First-principles data

ωB97M-V/C-PCM//B3LYP-D4 run on aqueous cleavage of the Si-O bond of Si(OH)3-OSi(OH)3 (a cluster model of SiO2) by water (helped by acetic acid), 3 further explicit waters, etchant at 1 mol/L, an alternative to the lowest path found, associative path (remark: this method missed its lab check) finished: Gibbs free energy barrier at 25 °C (largest rise from the reactants or any preceding minimum) = 92.5 kJ/mol
LC-ωPBE-D3(BJ)/SMD//B3LYP-D4 run on the aqueous cleavage of the Si-N bond of Si(OH)3-NH2 (a cluster model of silicon nitride) by water, no further explicit waters, etchant at 1 mol/L, associative path (remark: this method missed its lab check; ωB97M-V's Si-N barriers are far below those from measured etch rates) finished: Gibbs free energy barrier at 25 °C (largest rise from the reactants or any preceding minimum) = 89.7 kJ/mol, log10 of the Eyring rate constant per bond (s⁻¹) in pure water at 25 °C = -2.9
ωB97M-V/SMD//B3LYP-D4 run on the aqueous cleavage of the Ti-N bond of Ti(OH)3-NHTi(OH)3 (a cluster model of the oxidised surface of a nitride of Ti) by OH⁻, 3 further explicit waters, etchant at 1 mol/L, hydrolysis (remark: this method missed its lab check; the metal has fewer neighbors than in many solids, so may react far more easily than its film; the metal may hold too few waters; ωB97M-V's barriers on metals are below measured ones; forms with a further bridge, which can be much lower, were left out) finished: Gibbs free energy barrier at 25 °C (largest rise from the reactants or any preceding minimum) = 14.7 kJ/mol, log10 of the Eyring rate constant per bond (s⁻¹) at 25 °C and 1 M etchant = 10.2
ωB97M-V/SMD//B3LYP-D4 run on acid hydrolysis of the Al–Sb bond in the AlSb cluster model Al(OH)2(H2O)-SbH2 by aqueous H3O⁺, 3 further explicit waters, etchant at 1 mol/L, hydrolysis (remark: this method missed its lab check; the metal has fewer neighbors than in many solids, so may react far more easily than its film; the metal may hold too few waters; ωB97M-V's barriers on metals are below measured ones) finished: Gibbs free energy barrier at 25 °C (largest rise from the reactants or any preceding minimum) = 34.7 kJ/mol, log10 of the Eyring rate constant per bond (s⁻¹) at 25 °C and 1 M etchant = 6.7
ωB97M-V/C-PCM//B3LYP-D4 run on aqueous oxidation of the Si-Si bond of SiH2(OH)-Si(SiH3)(GeH3)2 (a cluster model of SiGe) by peracetic acid, 3 further explicit waters, etchant at 1 mol/L, multistep oxidation (remark: this method missed its lab check) finished: Gibbs free energy barrier at 25 °C (largest rise from the reactants or any preceding minimum) = 101.9 kJ/mol, log10 of the Eyring rate constant per bond (s⁻¹) at 25 °C and 1 M etchant = -5.1
r²SCAN-D4/SMD//B3LYP-D4 run on Zr–O bond cleavage in Zr(OH)2F-OZr(OH)3 (a cluster model of ZrO2) by OH⁻ in aqueous solution, 3 further explicit waters, etchant at 1 mol/L, hydrolysis (remark: this method missed its lab check; the metal has fewer neighbors than in many solids, so may react far more easily than its film; the metal may hold too few waters; ωB97M-V's barriers on metals are below measured ones; forms with a further bridge, which can be much lower, were left out) finished: Gibbs free energy barrier at 25 °C (largest rise from the reactants or any preceding minimum) = 46.7 kJ/mol, log10 of the Eyring rate constant per bond (s⁻¹) at 25 °C and 1 M etchant = 4.6
LC-ωPBE-D3(BJ)/SMD//B3LYP-D4 run on H2O2 oxidation of the Ge–Ge linkage of Ge(OH)3-GeH3 (a molecular model of germanium) in water, 3 further explicit waters, etchant at 1 mol/L, multistep oxidation (remark: this method missed its lab check; ωB97M-V's barriers for Ge and SiGe are far above those from measured etch rates) finished: Gibbs free energy barrier at 25 °C (largest rise from the reactants or any preceding minimum) = 147.6 kJ/mol, log10 of the Eyring rate constant per bond (s⁻¹) at 25 °C and 1 M etchant = -13.1
LC-ωPBE-D3(BJ)/SMD//B3LYP-D4 run on Si-O bond cleavage in SiH3-OH by HF in aqueous solution, 3 further explicit waters, etchant at 1 mol/L, associative path (remark: this method missed its lab check) finished: Gibbs free energy barrier at 25 °C (largest rise from the reactants or any preceding minimum) = 53.0 kJ/mol, log10 of the Eyring rate constant per bond (s⁻¹) at 25 °C and 1 M etchant = 3.5